Simulation summary

N,N'-diisopropylformamidine adsorbed on bare Cu(111), adsorbed without dissociation, 0.67/nm²
functional: vdW-DF2
shortest bond from adsorbate N to surface Cu: 2.12 Å